Computed values

Within DFT-HSE06, the Ni(Co) defect in Heusler SnCo2Hf (substituted fraction x = 1/16) (remark: doubtful) is found to have a net spin magnetisation per cell of 17 μ_B. Within MGGAC, the Bi(Mg) defect in MgLi2Br4 (space group Cmmm) (substituted fraction x = 1/8) is found to have a net spin magnetisation per cell of 1.022 μ_B. Within WC, the F(O) defect (site 4 of 4) in MgO8Cl2 (space group P21/c) (substituted fraction x = 1/32) is found to have a net spin magnetisation per cell of 1 μ_B and a highest spin moment of any atom of 0.251 μ_B. Within DFT-r2SCAN, the Y(Sr) defect (6-fold site) in MoSr2O5 (space group C2/m) (substituted fraction x = 1/8) is found to have a net spin magnetisation per cell of 1 μ_B and a highest spin moment of any atom of 0.413 μ_B. Within DFT-r2SCAN, the neutral V(Rb) defect in CuK4RbO2Se (space group P4/mmm) (36-atom simulation cell) is found to have a net spin magnetisation per cell of 1 μ_B and a highest spin moment of any atom of 0.121 μ_B. Within DFT-PBEsol, ReGe5N6O3 (space group P1) (two widely spaced dopants) is found to have a net spin magnetisation per cell of 2 μ_B, a highest spin moment of any atom of 0.397 μ_B and a binding energy Eb of the defect pair (negative for attraction) of -0.099 eV. The Cr(Al) defect in α2-trititanium aluminide (substituted fraction x = 1/6) was studied in DFT-r2SCAN (remark: doubtful: the moment doesn't fit the electron count, so bands are partly filled on this k-mesh), where its net spin magnetisation per cell equals 2.078 μ_B and its highest spin moment of any atom equals 3.267 μ_B. Within MS1, a neutral C interstitial in FePt4Pd4 (space group I4/mmm) (27-atom cell) (remark: doubtful) is found to have a net spin magnetisation per cell of 16.74 μ_B.